Crystal, Space group, Theory, Work function [eV]
TmFe₄Si₂(121), "Pnnm, #58", DFT (r2SCAN), 4.18